First-principles data

The etch step (*N)2(*NH)SiF + HCl(g) → (*N)2SiClF···*NH2 (HCl adding across the Si-N back bond (to *NH)) on Si<sub>3</sub>N<sub>4</sub>(0001) (β phase) covered by NH<sub>2</sub> at 6.0 per nm² and NH at 6.0 per nm² (periodic surface cell, 1.50 nm² in area) was studied in ωB97M-V//r2SCAN+rVV10 with a CCSD(T) cluster correction (remark: not checked against measurements; a proton is already shared or passed in the adsorbed state), where its adsorption energy before reaction (negative if bound) equals -0.93 eV.
The reaction O-H* + AlMe3 → O-AlMe2* + CH4 (first ligand exchange) on Si(111), with one OH on each top Si atom (simulation box cross-sectional area: 1.15 nm2) was studied in HSE06-D3(BJ)//r2SCAN+rVV10 with a CCSD(T) cluster correction (remark: not checked against measurements), where its adsorption energy before reaction (negative if bound) equals -1.17 eV, its reaction energy (from the separated reactants to the separated products) equals -2.48 eV and its reaction energy (from the separated reactants to the adsorbed products, before desorption) equals -2.24 eV.
The reaction O-ZnEt* + H2O → O-Zn(OH)* + C2H6 (co-reactant's ligand exchange; following O-H* + ZnEt2 → O-ZnEt* + C2H6; the grafted Zn is bonded to one O and one OH of the surface) on hydroxylated m-HfO<sub>2</sub>(-111) with 2.3 terminal and 2.3 bridging OH groups per nm² (slab model with a 1.31 nm² lateral cell) was studied in r2SCAN+rVV10 (remark: not checked against measurements), where its adsorption energy before reaction (negative if bound) equals -1.39 eV, its reaction energy (from the separated reactants to the separated products) equals -1.21 eV, its reaction energy (from the separated reactants to the adsorbed products, before desorption) equals -1.62 eV and its desorption energy of the gaseous product equals 0.41 eV.
Within RPBE//r2SCAN+rVV10, the reaction O-H* + In(acac)3 → O-In(acac)2* + Hacac (first ligand exchange) on hydroxylated rutile-phase SnO<sub>2</sub>(110) bearing 4.7 terminal and 4.7 bridging OH groups per nm² (slab model with a 1.29 nm² lateral cell) (remark: not checked against measurements; sensitive to the slab's thickness) is found to have an adsorption energy before reaction (negative if bound) of 1.25 eV, a reaction energy (from the separated reactants to the separated products) of 0.91 eV, a reaction energy (from the separated reactants to the separated products, at the best site found) of 0.66 eV, a reaction energy (from the separated reactants to the adsorbed products, before desorption) of 1.31 eV and a desorption energy of the gaseous product of -0.40 eV.
The reaction O-SiH2(NHtBu)* + iPrOH → O-SiH2(OiPr)* + tBuNH2 (co-reactant's ligand exchange; following O-H* + SiH2(NHtBu)2 → O-SiH2(NHtBu)* + tBuNH2; the grafted Si is bonded to one O of the surface) on low-cristobalite SiO<sub>2</sub>(101) carrying 4.9 single (Q³) SiOH groups per 100 Å² (simulation box cross-sectional area: 1.63 nm2) was studied in HSE06-D3(BJ)//r2SCAN+rVV10 with a ωB97M-V cluster correction (remark: not checked against measurements), where its adsorption energy before reaction (negative if bound) equals -0.89 eV and its reaction energy (from the separated reactants to the separated products) equals -0.18 eV.
The ligand transfer F* + B(CH3)3 → CH3* + BF(CH3)2, which hands CH3 to a top Zn atom (originally bonded to 5 F) on ZnF<sub>2</sub>(110) (periodic surface cell, 1.65 nm² in area) was studied in ωB97M-V//r2SCAN+rVV10 (remark: not checked against measurements), where its adsorption energy before reaction (negative if bound) equals -0.79 eV, its reaction energy (from the separated reactants to the separated products) equals 0.64 eV, its reaction energy (from the separated reactants to the adsorbed products, before desorption) equals -0.17 eV and its desorption energy of the gaseous product equals 0.81 eV.
The etch step (*N)(*O)2Si(NH2) + H2O(g) → (*N)(*O)Si(NH2)(OH) + *OH (H2O breaking the Si-O back bond) on a-Si<sub>2</sub>N<sub>2</sub>O with coverages of 1.7 nm⁻² for NH<sub>2</sub>, 3.4 nm⁻² for OH and 3.4 nm⁻² for NH (attack on the 1.63 Å bond of the Si with pre-reaction bonds to O (1.63, 1.64 Å) and N (1.71, 1.72 Å), in a cell of 1.18 nm²) was studied in RPBE//r2SCAN+rVV10 (remark: not checked against measurements; one patch of a glass that a learned potential made; one site of one small amorphous model; the surface is metastable, as it has a lower form), where its adsorption energy before reaction (negative if bound) equals -0.30 eV and its reaction energy (from the separated reactants to the product, at the best site found) equals 0.37 eV.
The ligand transfer F* + SiBr4 → Br* + SiFBr3, which hands Br to a top Al atom (originally bonded to 2 O and 2 F) on fluorinated α-Al<sub>2</sub>O<sub>3</sub> (0001) surface with an F coverage of 10.2 nm⁻² (periodic surface cell, 1.37 nm² in area) was studied in r2SCAN+rVV10 (remark: not checked against measurements; the starting site has a lower form), where its adsorption energy before reaction (negative if bound) equals -0.41 eV, its reaction energy (from the separated reactants to the separated products) equals -0.35 eV, its reaction energy (from the separated reactants to the adsorbed products, before desorption) equals -0.90 eV and its desorption energy of the gaseous product equals 0.55 eV.
Within r2SCAN+rVV10, the etch step (*Ge)3GeBr + H2O(g) → (*Ge)2GeBr(OH) + *GeH (H2O breaking the Ge-Ge back bond) on Ge(111), with one Br on each top Ge atom (1.25 nm² cell) (remark: not checked against measurements) is found to have an adsorption energy before reaction (negative if bound) of -0.17 eV and a reaction energy (from the separated reactants to the product) of 1.31 eV.
The etch step (*Ge)(*Si)(*SiCl)GeCl + Cl(g) → (*Si)(*SiCl)GeCl2 + *Ge• (Cl• breaking the Ge-Ge back bond) on Si<sub>0.5</sub>Ge<sub>0.5</sub>(100)-(2×1) with its dimer atoms each bearing one Cl (at a site where one Ge atom starts bonded to Cl at 2.16, Si at 2.41, Si at 2.47, Ge at 2.44 Å, 1.22 nm² cell) was studied in RPBE//r2SCAN+rVV10 (remark: not checked against measurements; one random arrangement of the alloy; without the halogen atom's spin-orbit coupling), where its adsorption energy before reaction (negative if bound) equals -0.12 eV.
The reaction AsH3(g) + Cl* → AsH2* + HCl(g) (exchange with a surface group; the molecule's H atom bonds to the surface group's Cl atom, and the rest of the molecule stays on the surface) at a surface In atom at the trench's edge on otherwise adsorbate-free β2(2×4) InAs(001) (H on an adjacent As, 2.96 nm² surface cell) was studied in RPBE//r2SCAN+rVV10 (remark: not checked against measurements), where its adsorption energy before reaction (negative if bound) equals -0.05 eV, its reaction energy (from the separated reactants to the separated products) equals 0.51 eV, its reaction energy (from the separated reactants to the adsorbed products, before desorption) equals 0.55 eV and its desorption energy of the gaseous product equals -0.03 eV.
The reaction O-H* + AlCl3 → O-AlCl2* + HCl (first ligand exchange) on hydroxylated wurtzite ZnO(10-10), with 3.0 terminal OH, 3.0 bridging OH and 3.0 H2O per nm² (1.34 nm² cell) was studied in rev-vdW-DF2//r2SCAN+rVV10 (remark: not checked against measurements; other bonds change too), where its adsorption energy before reaction (negative if bound) equals -2.23 eV, its reaction energy (from the separated reactants to the separated products) equals -1.56 eV, its reaction energy (from the separated reactants to the adsorbed products, before desorption) equals -1.83 eV and its desorption energy of the gaseous product equals 0.27 eV.
The reaction NH3 → NH2* + H* (dissociative adsorption) on clean Ni(111) (slab model with a 0.83 nm² lateral cell) was studied in rev-vdW-DF2//r2SCAN+rVV10 (remark: not checked against measurements), where its adsorption energy before reaction (negative if bound) equals -0.96 eV and its reaction energy (from the separated reactants to the product) equals -0.86 eV.
Within HSE06-D3(BJ)//r2SCAN+rVV10, the ligand transfer F* + Sn(CH3)4 → CH3* + SnF(CH3)3, which hands CH3 to a top Hf atom (originally bonded to 6 F) on HfF<sub>4</sub>(100) (periodic surface cell, 1.52 nm² in area) (remark: not checked against measurements) is found to have an adsorption energy before reaction (negative if bound) of -0.52 eV, a reaction energy (from the separated reactants to the separated products) of 1.16 eV, a reaction energy (from the separated reactants to the adsorbed products, before desorption) of -0.58 eV and a desorption energy of the gaseous product of 1.74 eV.
Within HSE06-D3(BJ)//r2SCAN+rVV10, the reaction TiCl4 → TiCl3* + Cl* (dissociative adsorption) on clean anatase TiO<sub>2</sub>(101) (simulation box cross-sectional area: 1.16 nm2) (remark: not checked against measurements) is found to have an adsorption energy before reaction (negative if bound) of -2.03 eV and a reaction energy (from the separated reactants to the product) of -1.93 eV.